{"compound": "tetragonal intermetallic Mn8Co", "space_group": "I4/mmm", "method": "r²SCAN", "shear modulus [GPa]": 66, "Young's modulus [GPa]": 161}
{"compound": "trigonal scandium aluminum oxide (Sc9Al3O2)", "space_group": "P-3m1", "method": "GGA-PBEsol", "shear modulus [GPa]": 57, "Young's modulus [GPa]": 143}
{"compound": "orthorhombic thorium aluminum silicide (Th2Al3Si)", "space_group": "Pmm2", "method": "r²SCAN", "shear modulus [GPa]": 58, "Young's modulus [GPa]": 146}
{"compound": "orthorhombic S1 Se2 Sm2", "space_group": "Pnma", "method": "r2SCAN+rVV10", "shear modulus [GPa]": 35, "Young's modulus [GPa]": 91}
{"compound": "SrGeSe2", "space_group": "Pmc21", "method": "r2SCAN+rVV10", "shear modulus [GPa]": 27, "Young's modulus [GPa]": 68}
{"compound": "O-form P2O5", "experiment": "P2O5 (amorphous): shear modulus = 12.1 GPa, Young's modulus = 31.4 GPa", "method": "r²SCAN", "shear modulus [GPa]": 25, "Young's modulus [GPa]": 64}
{"compound": "orthorhombic tungsten iron boride (WFeB)", "space_group": "Pnma", "method": "r²SCAN", "shear modulus [GPa]": 178, "Young's modulus [GPa]": 441}
{"compound": "tetragonal copper mercury aluminum selenide (CuHg2AlSe4)", "space_group": "I-4", "method": "r²SCAN", "shear modulus [GPa]": 21, "Young's modulus [GPa]": 56}